1. Fe6Ga (C2/m): r²SCAN surface energy weighted by Wulff facet area fractions 2.29 J/m², flatness of the equilibrium crystal habit 1.01, elongation of the equilibrium crystal habit 1.013, ECS sphericity 0.96, nanoparticle formation energy (size 5 nm) 0.137 eV/atom
2. CsFe₂S₃ (#63): r²SCAN largest atomic magnetic moment 3.11 Bohr magnetons, μ_0M 0.00 T, FM stabilisation energy against the most favourable competing order -494 meV per magnetic atom
3. Ga₁₅MoSe₄₀ (#1): r²SCAN+rVV10 V/N 25.6 Å3/atom
4. Mn₅Ge (#65): r²SCAN+rVV10 (remark: the magnetic order is undecided) largest atomic magnetic moment 3.67 Bohr magnetons, μ_0M 0.32 T, abs(P(E_F)) 9 %
5. Li2CdSnS4 (Pmn21): r²SCAN shallow-donor binding energy in the hydrogenic effective-mass approximation 82.2 meV, a_B* of a hydrogen-like donor 11.8 angstrom, ε_static (point-charge screening) 7.5
6. Ta4AlC3 (P63/mmc), (0001) surface, slab: large: BEEF-vdW, on RPBE's structures BEEF-vdW oxygen adsorption energy E_ads -2.28 eV
7. ZnGa₁₀O₁₆ (#160): r²SCAN K_0 190 GPa
8. PtGe₄ (#68): r²SCAN V/N 17.8 Å3/atom
9. ZrTaOs (#74), (110) surface plane: r²SCAN work function Φ 3.91 eV
10. CoAl₆Pb₂ (#189): r²SCAN calculated E_gap 0.00 eV
11. BiScO3 (C2/c): HSE06 clamped-ion dielectric permittivity ε(∞) 4.82, lowest optical phonon frequency at Γ 52 cm^-1, ω_max(Γ) with LO–TO splitting 667 cm^-1
12. Cu₈As (#139), (112) surface plane: r²SCAN work function Φ 4.64 eV
13. InSn₂Te₃ (#164): r²SCAN net magnetic moment μ 0.00 μ_B/atom
14. La₆MgCo₂ (#71), (101) surface plane, treated as non-magnetic: r²SCAN work function Φ 2.93 eV
15. double perovskite Ca₂MgIrO₆, (011) surface plane: r²SCAN specific surface energy 1.37 J/m²
16. Co₆Zn₂CN (#123): r²SCAN modulus of rigidity 102 GPa, tensile modulus 265 GPa